Simulation summary

crystal	symmetry	system	method	result
high-temperature clinoenstatite (MgSiO3)	C2/c	+3% biaxial strain in the (001) plane	rigid-ion Morse (force field)	total energy per atom referenced to zero strain 7.715 meV/atom; mean in-plane stress σ$_∥$ (positive = tensile) 3.263 GPa
Ti2Ga2SnGe	P4mm, no. 99	[110] axis strained uniaxially by -1%	SevenNet-l3i5 (machine-learned potential)	total energy per atom referenced to zero strain 0.497 meV/atom; uniaxial stress σ (positive in tension) -0.915 GPa
O$_8$Ti$_3$W	C2/m, No. 12	(010) biaxial strain, ε = +0.75%	CHGNet 0.3.0 (machine-learned potential)	total energy per atom referenced to zero strain 0.628 meV/atom; mean in-plane stress σ$_∥$ (positive = tensile) 1.131 GPa
Hf$_2$N$_5$Ti$_3$	I4/mmm, No. 139	+2.25% uniaxial deformation along [100], cell otherwise fixed	PET-MAD-S 1.6 (machine-learned potential)	total energy per atom referenced to zero strain 6.685 meV/atom; uniaxial stress σ (positive in tension) 8.849 GPa
Nb$_3$Se$_6$Ta	Pm, No. 6	(001) biaxial strain, ε$_∥$ = +2%, ε$_⊥$ = 0	PET-OMat-S (machine-learned potential)	total energy per atom referenced to zero strain 6.754 meV/atom; mean in-plane stress σ$_∥$ (positive = tensile) 2.391 GPa
MgO$_2$Zn	R-3m, No. 166	-2.4% uniaxial deformation along [1-100], cell otherwise fixed	PBEsol	total energy per atom referenced to zero strain 5.725 meV/atom; uniaxial stress σ (positive in tension) -8.020 GPa
CuAlSSe	R3m	-2.25% biaxial strain in the (11-20) plane	LDA	total energy per atom referenced to zero strain 8.521 meV/atom; mean in-plane stress σ$_∥$ (positive = tensile) -3.091 GPa
Mg3CdO4	Pm-3m	+2% biaxial strain in the (001) plane, other dimensions held	PBEsol	total energy per atom referenced to zero strain 8.405 meV/atom; mean in-plane stress σ$_∥$ (positive = tensile) 6.327 GPa
gamma-N$_5$P$_3$	-	(001) biaxial strain, ε = -2.4%	PET-OMat-S (machine-learned potential)	total energy per atom referenced to zero strain 18.91 meV/atom; mean in-plane stress σ$_∥$ (positive = tensile) -13.62 GPa
Mg$_3$O$_4$Zn	P4/mmm, No. 123	-1.2% axial strain in the [001] direction	rigid-ion Morse (force field)	total energy per atom referenced to zero strain 1.108 meV/atom; uniaxial stress σ (positive in tension) -3.189 GPa
Fe$_4$Ni	Fmmm, No. 69	(001) biaxial strain, ε$_∥$ = -1.5%, ε$_⊥$ = 0	PET-OMat-S (machine-learned potential)	total energy per atom referenced to zero strain 5.793 meV/atom; mean in-plane stress σ$_∥$ (positive = tensile) -5.514 GPa
β-Ag$_2$Te	-	(010) biaxial strain, ε = -1.5%	MACE-MPA-0 (machine-learned potential)	total energy per atom referenced to zero strain 2.771 meV/atom; mean in-plane stress σ$_∥$ (positive = tensile) -1.286 GPa